compound; symmetry; case; theory; remark; surface formation energy [J m-2]; measured
MgCdZnO3 (100) surface; P2_1/m, monoclinic; 16.4 Å slab; PBEsol; -; 1.83; -
Cs2PtC2 (11-20) surface; P-3m1, trigonal; 8.6 Å slab; PET-OMat-S (machine-learned potential); -; 0.25; -
LiAg3; P63/mmc; (10-10) surface, 9.8 Å film; PET-MAD-S 1.6 (machine-learned potential); -; 0.86; -
rocksalt lanthanum monoantimonide (110) surface; Fm-3m, cubic; 9.1 Å slab; MACE-MPA-0 (machine-learned potential); -; 0.90; -
TaNbCN (11-20) surface; R3m, rhombohedral; 6.3 Å slab; SevenNet-l3i5 (machine-learned potential); -; 2.15; -
Y2PtZn; P4/mmm; (110) surface, 7.5 Å film; PBEsol; doubtful: it includes the strain energy of another functional's geometry; 1.21; -
Hf3TiC4 (11-20) surface; R-3m, rhombohedral; 4.8 Å slab; SevenNet-l3i5 (machine-learned potential); -; 3.28; -
α-cristobalite silicon(IV) oxide (001) surface; -; 5.2 Å slab; LDA; -; 2.28; SiO2 (phase not stated): mean surface energy 0.287 J/m²
HfTaSi; Fmmm; (110) surface, 8.9 Å film; PBE; -; 2.38; -
LaAgCu (11-20) surface; P-6m2, hexagonal; 11.5 Å slab; MACE-MPA-0 (machine-learned potential); -; 0.85; -
Cd2AsBr (11-20) surface; P3m1, trigonal; 8.9 Å slab; PET-OMat-S (machine-learned potential); -; 0.11; -
6R-calcium digermanide (11-20) surface; R-3m, rhombohedral; 6.0 Å slab; LAK; doubtful: it includes the strain energy of another functional's geometry; 0.72; -
TaMoC2 (11-20) surface; P-6m2, hexagonal; 7.4 Å slab; PBEsol; -; 3.33; -
AgCu2Sn (100) surface; Ama2, orthorhombic; 8.9 Å slab; PET-OMat-S (machine-learned potential); -; 0.77; -
W5Mo (010) surface; Cmmm, orthorhombic; 6.8 Å slab; PBE; -; 3.29; -
trilithium bismuthide (0001) surface; P6_3/mmc, hexagonal; 12.8 Å slab; PET-MAD-S 1.6 (machine-learned potential); -; 0.39; -